Simulation summary

hexagonal ordered W0.5Mo0.5S2 (P-6m2), +0.5% uniaxial strain along [0001] / r2SCAN+D3(BJ) / lattice constant a 3.168 Å / lattice constant c 12.42 Å / density 6.275 g/cm³ / mean distance to the nearest neighbour 2.403 Å / shortest distance from S to its first shell of neighbours 2.401 Å / longest distance from S to its first shell of neighbours 2.405 Å
Li2TaNbO6 (R3) / PET-OMAD-S (machine-learned potential) / volume 10 Å³ per atom
ordered WSe1.5Te0.5, 2D slab, +0.75% uniaxial strain in its plane, at right angles to a shortest lattice vector / DFT (r2SCAN) (remark: doubtful) / electron affinity 3.9 eV
GeSSe, sheet, -1.6% biaxial strain in its plane / DFT (PBEsol) (remark: doubtful) / work function 5.3 eV
IrCu2Ti (F-43m) / SevenNet-0 (machine-learned potential) (remark: without LO-TO splitting) / highest zone-center phonon frequency 184 cm⁻¹
B1 yttrium bismuthide / PW91 / Poisson's ratio (Hill average) 0.259 / longitudinal speed of sound in a polycrystal 3.520 km/s / transverse speed of sound in a polycrystal 2.007 km/s / elastic Debye temperature 209.9 K
hexagonal Mo1 N2 V1 (P63/mmc), on the lattice of MnMoN2 / revPBE / density of states within about 0.2 eV of the Fermi level 0.429 states/eV per atom
Mg3PAs (Cmme), -3% biaxial strain in the (100) plane / DFT (PBEsol) / energy relative to the unstrained cell 16.16 meV/atom / mean in-plane stress, positive in tension -3.934 GPa